Calculated properties

Calculations on the reaction NH3(g) + C2H5* → NH2* + C2H6(g) (exchange with a surface group; the molecule's H atom bonds to the surface group's C atom, and the rest of the molecule stays on the surface) at a surface Al atom on otherwise H-covered AlN(0001) (H on three top atoms in four, a neighbouring Al bears H, 1.00 nm² cell) with rev-vdW-DF2//r2SCAN+rVV10 (remark: not checked against measurements) yield an energy of adsorption before reaction, with negative values for bound states of -2.35 eV, an energy change on going from the separated reactants to the separated products of -1.38 eV, a reaction energy ΔE, separated reactants → adsorbed products (before desorption) of -1.94 eV and a product desorption energy of 0.56 eV.
Calculations on Na-for-Ti substitution in amorphous TiB<sub>2</sub> (site-averaged) with DFT (r2SCAN) (remark: not checked against measurements; a learned potential made the glass) yield a substitutional formation energy referenced to bulk Na and bulk Ti of 3.56 eV.
With a mean-field microkinetic model on optB88-vdW//rev-vdW-DF2 (worse than guessing on published processes), we obtain for thermal ALD of Ir on Ir(100) from IrF6, then N2H4 (doses: 10 Pa for 2 s then 100 Pa for 10 s, with 5 s purges) (remark: this model missed its lab check; no growth of Ir; that may be false, as this functional puts deposition too far uphill) a net Ir atom uptake per ALD cycle at 100 °C of 0.00 atoms/nm², a net Ir atom uptake per ALD cycle at 200 °C of -0.0097 atoms/nm² and a net Ir atom uptake per ALD cycle at 300 °C of -0.046 atoms/nm².
Calculations on the reaction O-H* + O-SiH2I* → (O)2SiH2* + HI (later ligand exchange; following O-H* + SiH2I2 → O-SiH2I* + HI; the grafted Si is bonded to one O of the surface) on amorphous InGaZnO<sub>4</sub> with a surface OH concentration of 6.9 per nm² (slab model with a 1.16 nm² lateral cell) with transition-state theory on HSE06-D3(BJ)//r2SCAN+rVV10 (remark: r2SCAN+rVV10 missed its lab check on barriers; one patch of a glass that a learned potential made; the forward barrier counts from a state in which a bond has already changed; the saddle may be that of another motion) yield a base-10 logarithm of the rate constant (s⁻¹) at 100 °C, with an intermediate as the initial state of 6.3, a base-10 logarithm of the rate constant (s⁻¹) at 200 °C, with an intermediate as the initial state of 7.7, a base-10 logarithm of the rate constant (s⁻¹) at 300 °C, with an intermediate as the initial state of 8.6 and a base-10 logarithm of the rate constant (s⁻¹) at 400 °C, with an intermediate as the initial state of 9.3.
With r2SCAN+rVV10, we obtain for the band of the Si-O stretch of OH bonded to Si (mixed with the motion of the slab's own bonds; the higher in wavenumber of 2 such; one mode per cell) at the reacting site after the step O-Ru(C5H5)* + H2O → O-Ru(OH)* + CpH (earlier: RuCp2 binds at O-H and loses Cp as CpH) on α-cristobalite SiO<sub>2</sub>(101) slab bearing 4.9 single silanols (≡Si-OH) per square nanometer of surface (computational cell 1.6 nm² in area) (remark: not checked against measurements; the product may have lower forms) an IR intensity per cell from the dynamic dipole normal to the surface of 48 km/mol.
With optB88-vdW on rev-vdW-DF2 geometries, we obtain for an ordered monolayer of the amine C6H7N (R-NH2 → RNH2*, R = phenyl) on clean Au(111) (coverage 3.92 molecules nm⁻², 2 per surface cell) (remark: not checked against measurements; without the herringbone reconstruction; not every molecule is bonded to the surface) a monolayer formation energy per molecule from the uncoated substrate and the vapor (negative values favorable) of -1.07 eV.
With harmonic transition-state theory on r2SCAN+rVV10//rev-vdW-DF2, we obtain for the elementary step Co(CO)<sub>3</sub>(NO)* → Co(CO)<sub>2</sub>(NO)* + CO* on the Co/Si termination of CoSi(100) in the presence of 13.7 preadsorbed Si atoms/nm² (slab area 1.17 × 10⁻¹⁴ cm² per cell) (remark: the same calculation in rev-vdW-DF2 missed its lab check on clean surfaces' barriers; the slab's lower magnetic state isn't used; may be too fast, as any rise to the separated fragments isn't counted) a base-10 logarithm of the reactive sticking coefficient at 300 °C of 0.0.
With hybrid DFT (HSE06), we obtain for interstitial O near the interface of amorphous HfO2 on amorphous In3GaZn2O8 (4.3 Å into the amorphous In3GaZn2O8 from interface 2, bonded to 2 In + 2 Zn at charge +2, bonded to 3 In + 1 Zn at charge -2) (remark: one site in one model; the glass itself may hold the carrier; the defect moves or rebonds away from this site; its depth differs with its charge; this method missed its lab check) an E(+2/+1) − E<sub>V</sub>, with E<sub>V</sub> of amorphous In<sub>3</sub>GaZn<sub>2</sub>O<sub>8</sub> of 0.70 eV, a separation between the amorphous In<sub>3</sub>GaZn<sub>2</sub>O<sub>8</sub> conduction-band edge and the +2/+1 trap level, E<sub>C</sub> − E<sub>t</sub> of 1.57 eV, an E(+2/+1) − E<sub>V</sub>, with E<sub>V</sub> of amorphous HfO<sub>2</sub> of 0.83 eV and a separation between the amorphous HfO<sub>2</sub> conduction-band edge and the +2/+1 trap level, E<sub>C</sub> − E<sub>t</sub> of 4.72 eV.
Calculations on Au<sub>Ti</sub> in tetragonal TiSrO<sub>3</sub> (total magnetic moment 0 μB for q = +1 and 1 μB for q = 0) with DD-r2SCAN (remark: one charge is never the lowest (negative U); the carrier changes its orbital on the way; depends on the cell's size; may include a distortion of the host itself; from an extrapolated curve; such barriers missed their lab check, and real ones can be far lower) yield a classical thermal barrier for electron capture from the 1D configuration-coordinate model, starting charge state +1 of 0.01 eV.
Calculations on an ordered monolayer of the alcohol C4H10O (R-OH → RO* + H*, R = butyl, H* on a surface anion) on bare rutile TiO2(110) (3.49 molecules per nm², 2 per cell) with rev-vdW-DF2 (remark: not checked against measurements; sensitive to the slab's thickness; protons moved, so the layer isn't quite the equation's product) yield a monolayer formation energy per molecule from the uncoated substrate and the vapor (negative values favorable) of -1.51 eV and an energy change per unit area on reaction of the gas with the uncoated surface (negative if energy is released) of -5.3 eV/nm².
With r2SCAN with semicore states, we obtain for an O atom (bonded to 2 Ga and 1 Zn at 1.82 to 2.22 Å) in amorphous oxide with a metal composition of In:Ga:Zn = 1:4:1 (quenched, defect-free, sample ID 5) (remark: such values missed their lab check; a learned potential made the glass; the sign means little, as η is near 1) a C_Q(¹⁷O) of 5.73 MHz.
With DFT (r2SCAN), we obtain for an O vacancy (charge +2) in a-In-Zn-O (cation ratio In:Zn = 1:3) (remark: not checked against measurements; a learned potential made the glass; with the core hole its sign may differ; some sites include a lasting rearrangement of the glass) a scatter (1σ) of the initial-state O 1s binding-energy shift among 34 sites, each averaged over the O within 4 Å of the defect, relative to the same atoms without it of 0.10 eV.
Calculations on Ti_Si at the perfect screw dislocation in Si [Fd-3m] (Burgers vector 1/2⟨110⟩, line along ⟨110⟩, core structure: glide set, reconstructed with a double period, one defect per 15.4 Å of line) with HSE06 on r2SCAN geometries (remark: the same calculation in r2SCAN missed its lab check) yield a dislocation binding energy for a Fermi level 0.22 eV above the valence band maximum, positive if attractive of 1.33 eV and a dislocation binding energy for a Fermi level 0.95 eV above the valence band maximum, positive if attractive of 1.44 eV.
Calculations on randomly located carbon interstitial defects (C_i) in TiSi [Pnma] (6.2 defects per 100 lattice sites) with LDA on PBEsol geometries (remark: the interstitials may not be on their most stable site) yield an electronic density of states at the Fermi energy, N(E<sub>F</sub>) of 0.42 states/(eV atom).
Calculations on Sn on Sb's site in orthorhombic Sb2Se3 [Pnma] (on the 4c site with 5 Se neighbours at a mean 2.84 Å) with DD-RSH-CAM (remark: this method missed its lab check) yield a (+/-) level relative to the valence band maximum of 0.47 eV and a (+/-) level's depth below the conduction band minimum of 0.90 eV.
Calculations on the Sr<sub>Hf</sub>–Sr<sub>Hf</sub> center in HfO<sub>2</sub> [Pca2<sub>1</sub>] (spin-1/2 center with charge -1 and roughly C1 symmetry) with r2SCAN on HSE06 geometries (remark: the electron may be partly the host's own) yield a combined contribution of all hafnium atoms to the net spin magnetisation of -0.02 electrons, a combined contribution of all oxygen atoms to the net spin magnetisation of 0.99 electrons and a combined contribution of all strontium atoms to the net spin magnetisation of 0.02 electrons.
With rev-vdW-DF2//r2SCAN+rVV10, we obtain for the reaction O-H* + WF6 → O-WF5* + HF (first ligand exchange) on La<sub>2</sub>O<sub>3</sub> (0001) (hexagonal, hydroxylated, 10.0 OH/nm²) (slab model with a 1.20 nm² lateral cell) (remark: not checked against measurements; other bonds change too) an energy change on going from the separated reactants to the separated products of -2.13 eV, a reaction energy ΔE, separated reactants → adsorbed products (before desorption) of -2.70 eV and a product desorption energy of 0.57 eV.
With DFT (r2SCAN), we obtain for a-InTaO_x (In:Ta = 5:1) (remark: a learned potential made the glass; not checked against measurements) a share of Ta atoms that are 4-coordinate of 2 %, a share of Ta atoms that are 5-coordinate of 7 %, a share of Ta atoms that are 6-coordinate of 82 % and a share of Ta atoms that are 7-coordinate of 10 %.
Calculations on the Sn<sub>In</sub>–P<sub>In</sub> center in zinc-blende InP [F-43m] (charge +1, Cs symmetry, local vibrational mode: the 6th highest of 11, mostly of atoms other than the defect's P, in a phonon gap) with DFT (r2SCAN) (remark: its lab check passed, but had no case like this) yield a vibrational frequency in the harmonic approximation of 270 cm^-1.
Calculations on an extra Pt atom in amorphous Si3N4 (charge +1, Fermi level at mid-gap, mean over cells' lowest sites) with r2SCAN+rVV10 on r2SCAN geometries (remark: not checked against measurements; a learned potential made the glass; the guest binds to a flaw of the glass in some cells) yield a dissolution energy relative to bulk Pt of 2.48 eV and an E<sub>sol</sub> (ref. free Pt atom) of -3.63 eV.
With r2SCAN ΔSCF, we obtain for a Zn atom (neighbours O at 1.98, 2.00, 2.08 and 2.14 Å; H at 1.87 Å; nearest metal In at 2.92 Å; 1.86 Å from the defect) at interstitial H (charge -1; as H on metal; nearest metals Zn at 1.9 Å, In at 1.9 Å, Zn at 2.1 Å, Zn at 2.2 Å and In at 3.4 Å) in amorphous oxide with a metal composition of In:Ga:Zn = 2:1:3 (remark: not checked against measurements; a learned potential made the glass; usually not the lowest form at this charge; includes a lasting rearrangement of the glass; without the cell's charged background, about 0.2 eV higher per unit of positive charge) a Zn 2p XPS binding energy shift vs. the mean over Zn atoms in the defect-free film of 0.03 eV.
Calculations on single hydrogen atom at an oxygen vacancy site in amorphous In-Sn-Zn oxide, cation ratio In:Sn:Zn = 1:1:1 (in the 0 charge state, where hydrogen bonds to zinc at 1.95 Å and tin at 1.96 and 2.09 Å and sits 2.49 Å from the nearest oxygen) with DFT (r2SCAN) (remark: a learned potential made the glass) yield a Bader charge of H of -0.50 e.
Calculations on S<sub>O</sub> in alpha-Ga<sub>2</sub>O<sub>3</sub> [R-3c] with hybrid DFT (HSE06) (remark: the host's gap may be too narrow) yield a (4+/0) level relative to the valence band maximum of 1.94 eV and a (4+/0) level's depth below the conduction band minimum of 2.70 eV.
Calculations on the gas-phase formation of Mo(NH<sub>2</sub>NH)Br<sub>3</sub> and HBr from MoBr<sub>4</sub> and N<sub>2</sub>H<sub>4</sub> by protonolysis with r2SCAN-D4//ωB97X-D3(BJ) (remark: the same calculation in ωB97M-V missed its lab check on transition metals' reaction enthalpies) yield a ΔH<sub>rxn</sub> at 298 K of -1.2 kJ mol⁻¹.